| crystal | space group | case | functional | remark | result |
|---|---|---|---|---|---|
| one Ca atom on free-standing monolayer h-BN with a single B vacancy whose 3 rim atoms are replaced by O | - | - | RPBE on r2SCAN+rVV10 geometries | the same calculation in r2SCAN+rVV10 missed its lab check | −ΔE_ads at the most stable site, relative to the free atom 0.02 eV; penetration transition-state energy vs. free atom 2.43 eV; energy of the most strongly bound site measured from the adatom state on the pristine sheet -0.12 eV; transition-state energy for passing through the sheet, relative to an adatom on the pristine sheet 2.33 eV |
| anatase TiO2 | I41/amd | interstitial H, charge +1, Cs symmetry | PBEsol at r2SCAN's lattice | - | d(H–O) at the defect 0.991 angstrom; H···O distance from the defect H atom to the nearest acceptor it points toward 2.087 angstrom |
| the reaction SiBrI2* → SiBrI* + I* on Si-terminated hexagonal MoSi2(10-11) | - | - | optB88-vdW//rev-vdW-DF2 | the same calculation in rev-vdW-DF2 missed its lab check; the surface itself rearranges | activation energy from the adsorbed reactant 0.10 eV |
| reaction Cu(hfac)(vtms)* → Cu(CF3C(O)CC(CF3)O)(vtms)* + H* on Al-terminated θ-CuAl2(001) precovered with 5.5 CH3 per nm² | - | 1.83 nm² cell, hfac: hexafluoroacetylacetonate, vtms: vinyltrimethylsilane, SiC5H12 | harmonic transition-state theory on RPBE//rev-vdW-DF2 | the surface itself rearranges; the layer rearranges into a higher form than its reference, and a lower one may exist; may be too fast, as any rise to the separated fragments isn't counted | log10(reaction probability per collision from the gas) at 300 °C, site blocking by the layer ignored -36.8 |
| monolayer PtSe2 on a polar monolayer of CuInP2Se6 | - | √3×√3 on 1×1 cells, rotated by 30°, the polar layer strained to fit, as the polar layer's dipole switches from away from PtSe2 to toward it | HSE06-D3(BJ) on r2SCAN+rVV10 geometries | not checked against measurements | change in the electrostatic potential step ΔV (vacuum above minus vacuum below) 0.684 V |
| AsGa | P6_3mc, No. 186 | deformation-type intrinsic stacking fault (I2) on (0001), periodic images 53 Å apart | TASK on r2SCAN geometries | not checked against measurements; a shift away from the gap comes only from the repetition | computed narrowing of the energy gap Eg 0.000 eV; ΔEv relative to the perfect crystal -0.008 eV; ΔEc relative to the perfect crystal (positive = higher in energy) -0.007 eV |
| gaseous Nb(NMe2)2 | - | name: bis(dimethylamido)niobium | ωB97M-V//ωB97X-D3(BJ) | - | Nb 5s character of the added electron's orbital in the geometry-optimised anion 63 %; Nb 4d character of the added electron's orbital in the geometry-optimised anion 25 %; proportion of the added electron's orbital lying outside the occupied shells of the free atoms at the optimized anion geometry 7 %; √⟨r²⟩ of the excess-electron orbital at the anion's equilibrium structure 2.9 angstrom |
| Au (fcc) sigma-9 (221)[1-10] symmetric tilt boundary containing Bi | - | solute on the Au site 4.0 Å away from the interface plane, boundary area of 0.77 nm² per solute atom | DFT (r2SCAN) | this method missed its lab check | segregation energy from substitutional solution in bulk gold (negative when the solute is bound) -0.16 eV |
| anatase TiO2 with 4 interstitial H and 1 Ti vacancy in 8 formula units | - | most stable of the configurations tested, unstressed, P1 space group, axes in the ideal anatase setting with a ≤ b | DFT (LDA) | the same calculation in r2SCAN+rVV10 missed its lab check | soft-mode frequency (E ∥ a) 271 cm⁻¹; soft-mode frequency along the b axis 155 cm⁻¹; wavenumber of the soft transverse optical phonon polarised along c 367 cm⁻¹; soft-mode share of the a-axis lattice permittivity 0.13; b-axis soft-mode contribution normalized to the b-axis ionic dielectric constant 0.16; fraction of the c-axis ionic permittivity due to the soft mode 0.13 |
| H:GaP(001)-2×2 | - | reaction Ga(CH3)3(g) + H* → Ga(CH3)2* + CH4(g) (exchange with a surface group; the molecule's C atom bonds to the surface group's H atom, and the rest of the molecule stays on the surface) at a surface P atom, each dimer carrying one hydrogen atom, supercell area 1.18 nm² | ωB97M-V//r2SCAN+rVV10 | not checked against measurements | activation barrier from the adsorbed state 1.48 eV; apparent barrier referenced to separated reactants 0.57 eV; reverse reaction barrier relative to the adsorbed product state 1.49 eV; overall barrier height, largest energy difference between any state and a later, higher one, counting desorption 1.48 eV |
| InGaZnO4 (R3m) with Ti on 4% of the Ga sites (4.9×10²⁰ cm⁻³) | - | crystal with Ga and Zn in separate layers, periodic array of neutral dopants, at the undoped r2SCAN lattice, no spin-orbit coupling | TASK on r2SCAN geometries | not checked against measurements | v_doped/v_undoped (band velocity at the Fermi surface, supercell folding corrected) 0.98; unfolded-band spectral weight at kF 99 %; Ti character of the band at the Fermi surface 0.5 %; projection of the pristine host band onto the atom the dopant replaces, at the Fermi surface 0.8 % |
| polar orthorhombic (space group No. 29) HfO2 co-substituted with Gd (3.12% of cation sites) and Sc (3.12% of cation sites) plus compensating O-site vacancies (1.56% of O sites) | - | cell and ions relaxed to zero stress, single Hf30GdScO63 SQS cell | DFT (PBEsol) | not checked against measurements | ε∞ (mean) 5.08 |
| cubic Y2O3 | Ia-3 | Nb on Y's site, on the 8a site with 6 O neighbours at a mean 2.28 Å, in the growth that favours it most, with chemical potentials relative to the elements of 0 eV for Nb and -2.95 eV for Y | r2SCAN with HSE06 band edges | not checked against measurements | E_f(q = +2, EF = E_VBM) -6.71 eV; E_f(q = +1, EF = E_VBM) -3.01 eV; E_f(q = 0, EF = E_VBM) 1.51 eV; E_f(q = -1, EF = E_VBM) 6.53 eV; formation energy for EF in the middle of the band gap -1.05 eV |
| Si–N bond cleavage in Si(OSiH3)(NH2)2-NHSiH3 (silicon oxynitride cluster model) by H2O in aqueous solution | - | extra explicit H2O: 3, medium: pure water, mechanism: associative | ωB97M-V/SMD//B3LYP-D4 | this method missed its lab check; ωB97M-V's Si-N barriers are far below those from measured etch rates | gas-phase electronic energy component of the Gibbs free energy of activation at 25 °C 34.1 kJ mol⁻¹; continuum solvation term of the activation Gibbs energy ΔG‡ at 25 °C -0.7 kJ mol⁻¹; ZPE part of the Gibbs barrier (25 °C) 3.1 kJ mol⁻¹; thermal contribution to the activation enthalpy (excluding zero-point energy) at 25 °C -1.5 kJ mol⁻¹; −TΔS contribution to ΔG‡ at 25 °C 48.7 kJ mol⁻¹ |
| the gas-phase reaction CoCp(CO)(NMe3) → CoCp(NMe3) + CO | - | - | r2SCAN-D4//PBE0-D3(BJ) | this method missed its lab check; a ground state's spin is unsure | BDE at 298 K 161.8 kJ mol⁻¹ |
| amorphous SiO2 with 4.1 OH per nm² | - | band of the scissor of CH2 bonded to C and N (mixed with the antisymmetric deformation of CH3 bonded to N; the higher in wavenumber of 2 such; one mode per cell) at the reacting site before the step O-H* + O-Hf(NEtMe)3* → (O)2Hf(NEtMe)2* + HNEtMe (earlier: Hf(NEtMe)4 binds at O-H and loses NEtMe as HNEtMe), 1.5 nm² cell | DFT (PBEsol) | not checked against measurements; one small patch, and a learned potential made the glass | infrared intensity I⊥ (per cell, field perpendicular to the surface plane) 0.9 km/mol |
| single hydrogen atom at an oxygen vacancy site in amorphous In-Ga-Zn oxide, cation ratio In:Ga:Zn = 1:3:6 | - | q = +1, H–Ga = 1.62 Å, H–Zn = 1.77 Å, nearest O at 2.66 Å from H | DFT (r2SCAN) | a learned potential made the glass; this method's wavenumbers just missed their lab check | highest hydrogen mode frequency, harmonic 1748 cm⁻¹; Bader charge of H -0.45 e |
| regular Zn-O bond near the a-HfO2/a-InGaZn4O7 interface | - | 0.2 Å into the amorphous HfO2 from interface 1, total charge 0, reaction: Zn-O + H2 → Zn-H + H-O | RPBE + transition-state theory with a kT/h prefactor | one path at one site in one model; an end point may not be fully relaxed; the reactants have a lower arrangement; not checked against measurements | order of magnitude, log10(k/s⁻¹), of the forward rate with zero-point vibrational energy correction at 125 °C 9.6; order of magnitude, log10(k/s⁻¹), of the forward rate with zero-point vibrational energy correction at 400 °C 11.2 |
| AlNi | Pm-3m, No. 221 | Zr_Al, chemical potentials bounded by the elemental phases or spontaneous vacancy formation, competing compounds not considered | RPBE on r2SCAN geometries | not checked against measurements | heat of solution of bulk zirconium at the Ni-rich limit -0.31 eV; heat of solution of bulk zirconium at the Al-rich limit 0.73 eV |
| pristine Ru(0001) | - | reaction HfCp(NMe2)3 → C11H22HfN3* + H* (by C-H scission; HfCp(NMe2)3 = (cyclopentadienyl)tris(dimethylamido)hafnium) at a full inhibitor layer of pyridine (bound by pyridine → pyridine*; 2.5 per nm²), less one molecule per cell,, 1.57 nm² supercell | r2SCAN+rVV10 | - | C–H distance between the reacting atoms in the transition state 1.45 angstrom; H–Ru distance between the reacting atoms in the transition state 1.68 angstrom; C–Ru distance between the reacting atoms in the transition state 2.49 angstrom |
| Rh deposition on an Rh(211) substrate by thermal ALD with sequential exposures to Rh(C5H7O2)(CO)2 and B2H6 | - | doses: 10 Pa for 2 s then 100 Pa for 10 s, with 5 s purges, acac: acetylacetonate | a mean-field microkinetic model on r2SCAN+rVV10//rev-vdW-DF2 (worse than guessing on published processes) | this model missed its lab check; every site acts as a step edge in the model; the precursor already loosens a ligand as it lands; the model has no sink for the precursor's carbon, so any that stays limits growth; saturation is unsure, as dense layers rebuild the surface; the slab's lower magnetic state isn't used; no growth of Rh, with solid B13C2 favoured; that may be false, as this functional puts deposition too far uphill | net Rh deposition per ALD cycle at 200 °C 0.00 atoms/nm² |
| SiMe3(NMe2) adsorbed on bare InP(110) | - | molecular adsorption, coverage 0.68 nm⁻² | r2SCAN+rVV10 | - | surface deformation energy 0.23 eV; molecular deformation energy on adsorption 0.20 eV; ΔE_int of the deformed adsorbate and slab -1.60 eV; nonlocal dispersion component of E_ads -0.46 eV |
| CSi | P6_3mc, No. 186 | phosphorus occupying the carbon site at a triple Shockley fault with (5,3) stacking on the (0001) plane, 4H polytype, Zhdanov notation read towards the Si face, charge state +1 | PBEsol on rescaled r2SCAN geometries (VASP) | not checked against measurements; uncertain by about 0.01 eV from the potential step across the fault | energy change on moving the guest from a bulk cubic site on its lower-energy side of the polar fault to the site nearest the fault plane (negative if bound) 0.224 eV; energy change on moving the guest from a bulk cubic site on its lower-energy side of the polar fault to the lowest-energy site near the fault (negative if bound) 0.107 eV |
| substitutional silver on an tantalum site in a-TaB2 | - | unweighted average over sites | RPBE on r2SCAN geometries | not checked against measurements; a learned potential made the glass | substitutional defect formation energy (bulk Ag and bulk Ta reservoirs) 3.20 eV |